First-principles data

Task: estimate the HSE06 hybrid DFT result for an O vacancy near the o-HfO2(100)/a-SiO2 interface (0.6 Å into the amorphous SiO2 from interface 1, at a site bonded to 1 Hf + 1 Si) (remark: one site in one model; this method missed its lab check).
Answer: CTL (+2/0) relative to the o-HfO2 VBM 3.45 eV, depth of the (+2/0) trap level below the conduction band edge of orthorhombic HfO2 2.58 eV, (+2/0) charge transition level above the VBM of amorphous SiO2 4.00 eV and conduction band minimum of amorphous SiO2 minus the (+2/0) charge transition level 3.47 eV